First-principles data

Within r2SCAN, Sr substituting for La (17-fold site) in La3Ru2Zn9 (C2/m) (1 in 6) is found to have a lattice constant a of 13.27 Å, a lattice parameter b of 9.655 Å, a cell length c of 4.406 Å, a mean dopant-site bond length (CN = 17) of 3.309 Å and a relative change in volume per atom of 0.987 %.

ScTi₃As₂ (I4mm, No. 107) was studied in r2SCAN, where its lattice constant a equals 3.741 Å and its cell length c equals 14.49 Å.

Within r2SCAN, AgCu2I4 (I-4) is found to have a lattice constant a of 6.185 Å and a cell length c of 11.90 Å.

FeTeSe (P2/m) was studied in PBEsol, where its lattice constant a equals 5.004 Å, its lattice parameter b equals 3.696 Å and its cell length c equals 5.948 Å.

Zr₂WTiTe₈ (C2/m, No. 12) was studied in r²SCAN+rVV10, where its lattice constant a equals 13.51 Å, its lattice parameter b equals 7.638 Å, its cell length c equals 6.592 Å, its calculated density equals 7.006 g/cm^3, its mean NN distance equals 2.795 Å and its angle between the a and c axes of the conventional cell equals 90.23 deg.

V5MoFe4 (P4/mmm) was studied in r2SCAN (remark: doubtful), where its lattice constant a equals 2.981 Å, its cell length c equals 14.74 Å, its calculated density equals 7.277 g/cm^3, its mean NN distance equals 2.567 Å and its shortest nearest-neighbor distance equals 2.559 Å.

Within r2SCAN, Sn substituting for Sb (next to 3 Ga and 1 In) in InGa5Sb6 (P2) (1 in 12) is found to have a lattice constant a of 6.175 Å, a lattice parameter b of 6.184 Å, a cell length c of 9.857 Å, a mean dopant-site bond length (CN = 4) of 2.668 Å and a relative change in volume per atom of -0.088 %.

Within r2SCAN, a Pb-for-Zn substitution in Cu₂ZnSnS₄ (I4̄2m, No. 121) (1/4 substitution) is found to have a lattice constant a of 5.508 Å, a cell length c of 10.87 Å, a mean dopant-site bond length (CN = 4) of 2.758 Å and a relative change in volume per atom of 4.003 %.

Hf₂PdSb₃ (P4̄m2, No. 115) was studied in r2SCAN, where its lattice constant a equals 3.938 Å and its cell length c equals 8.559 Å.

A Ca-for-Mg substitution in MgNi₂O₄ (I4₁/amd, No. 141) (1/4 substitution) was studied in r2SCAN, where its lattice constant a equals 5.625 Å, its cell length c equals 9.052 Å, its mean dopant-site bond length (CN = 4) equals 2.144 Å and its relative change in volume per atom equals 3.394 %.

A Na-for-Pb substitution (site 5 of 5) in Pb₅Sn₂Se₂Te₅ (Cm, No. 8) (1/15 substitution) was studied in r2SCAN, where its lattice constant a equals 7.751 Å, its lattice parameter b equals 4.511 Å, its cell length c equals 25.97 Å, its mean dopant-site bond length (CN = 6) equals 3.242 Å and its relative change in volume per atom equals -0.810 %.

Within r2SCAN, Si substituting for Ga (site 3 of 3) in In2Ga3Al2N7 (Cm) (16.7% Si) is found to have a lattice constant a of 10.76 Å, a lattice parameter b of 3.231 Å, a cell length c of 9.778 Å, a mean dopant-site bond length (CN = 4) of 1.791 Å and a relative change in volume per atom of -0.606 %.